compound; case; theory; remark; enthalpy at 298 K relative to the separated reactants [kJ/mol]
intermediate formed en route to RuH(O)₃(BH₂O) in the gas-phase addition reaction between RuO₄ and BH₃; S = 0, new bonds formed and old bonds not yet broken; r2SCAN-D4//ωB97X-D3(BJ) (ωB97X-V for some structures); not checked against measurements; -53.1